PBEsol run on LaScGe2Si2 [P2] (remark: doubtful: it includes the strain energy of another functional's geometry) finished: energy relative to the composition-weighted average of LaGeSi and ScGeSi in their I-4m2 forms = 67.29 meV per atom
PBE run on LaSc3Ge4Si4 [C222] (remark: doubtful: the cell and its end members may not have kept one structure) finished: energy relative to the composition-weighted average of LaGeSi and ScGeSi in their I-4m2 forms = 24.22 meV per atom